Simulation summary

## hexagonal gallium nitride, Mn_Ga-F_i associate, charge state 0, total spin 3/2, point group approx. Cs
r2SCAN on HSE06 geometries results
net spin on all the F atoms: 0.01 electrons
net spin on all the Ga atoms: 0.09 electrons
net spin on all the Mn atoms: 3.02 electrons
net spin on all the N atoms: -0.12 electrons

## ordered Hf0.5Zr0.5O2 (Pc, #7), F_O-W_Hf associate, polar orthorhombic phase, Hf and Zr in alternate (001) planes, charge +1, spin 1, on the O site with 2 Hf and 1 Zr at a mean 2.11 Å, about C1 symmetry
r2SCAN on HSE06 geometries results
net spin on all the F atoms: 0.06 electrons
net spin on all the Hf atoms: 0.02 electrons
net spin on all the O atoms: 0.38 electrons
net spin on all the W atoms: 1.49 electrons
net spin on all the Zr atoms: 0.05 electrons

## alpha-quartz germanium dioxide, F_O-Va_Ge associate, q = 0, S = 1/2, approximately C1 symmetry
r2SCAN on HSE06 geometries results
net spin on all the F atoms: 0.00 electrons
net spin on all the Ge atoms: -0.01 electrons
net spin on all the O atoms: 1.01 electrons